compound & space group & system & theory & remark & result \\
\hline
NbW4Mo & C2/m & +3% uniaxial strain along [010], other dimensions held & r2SCAN meta-GGA & - & ⟨d$_{NN}$⟩ 2.747 angstrom; d$_{min}$(Nb–first shell) 2.752 angstrom; longest Nb bond length in the first coordination shell 2.823 angstrom \\
In$_{2}$GeCl$_{2}$Br$_{2}$ & Immm & - & rVV10 & - & lowest q = 0 optical phonon frequency ν$_{opt}$ (minus sign if imaginary) -73.62 cm⁻¹ \\
TlHgCuTe$_{3}$ & Cm & - & PET-OMAD-S (machine-learned potential) & - & enthalpy of formation -0.1 eV atom⁻¹ \\
ordered PbMnS$_{1.5}$Te$_{0.5}$ & Pm & - & MACE-MPA-0 (machine-learned potential) & not the ground state & bulk modulus B 35 GPa \\
Au$_{2}$PtLa & I4/mmm & - & DFT (PBEsol) & - & V/N 20 Å^3/atom \\
TaW4Nb & Cmm2 & - & DFT (PBEsol) & without LO-TO splitting & highest optical phonon frequency at Γ 220 cm⁻¹ \\
ordered SrLuCuSe$_{1.5}$S$_{1.5}$ & Cm & +3% strain along [010], no Poisson relaxation & r²SCAN+SOC & - & calculated E$_{gap}$ 1.5 eV \\
LiSrP & P-6m2 & -2.4% biaxial strain in the (11-20) plane & AM05 & - & E$_{strain}$ 9.019 meV per atom; average in-plane stress (tensile positive) -2.835 GPa \\
ZnTa$_3$B$_8$ & P6/mmm & - & r²SCAN-L & - & electronic density of states near the Fermi level (within about 0.4 eV) 0.249 states/eV per atom \\
Co$_{2}$CaSi$_{2}$ & I4/mmm & - & DFT-LDA & - & electronic density of states near the Fermi level (within about 0.4 eV) 0.491 states/eV per atom \\
GaB$_{4}$P$_{4}$Sb & Imm2 & - & PET-MAD-S 1.6 (machine-learned potential) & - & lowest q = 0 optical phonon frequency ν$_{opt}$ (minus sign if imaginary) 105.8 cm⁻¹ \\
Ta6Cd3Ag & Amm2 & - & optPBE-vdW & - & electronic density of states near the Fermi level (within about 0.4 eV) 0.590 states/eV per atom \\
Nb$_{2}$SrCaBa$_{2}$O$_{9}$ & P$\bar{3}$m1 & - & MACE-MPA-0 (machine-learned potential) & - & frequency of the highest optical mode at Γ in the computed cell 813.0 cm⁻¹ \\
BiSnTe$_{3}$ & R$\bar{3}$ & - & r²SCAN+D3(BJ) & - & lowest q = 0 optical phonon frequency ν$_{opt}$ (minus sign if imaginary) 31.12 cm⁻¹ \\
TiSTe & P-3m1 & - & DFT-LDA & - & lowest q = 0 optical phonon frequency ν$_{opt}$ (minus sign if imaginary) 46.29 cm⁻¹ \\
ordered In$_{0.5}$Ga$_{0.5}$S$_{0.5}$Te$_{0.5}$ & Pm & - & TASK & - & calculated minimum direct band gap 1.995 eV \\